DFT results

## orthorhombic TiNiGe (space group Pnma), (001) facet, thickness t = 10.6 Å
DFT-PBEsol results
work function: 4.0 eV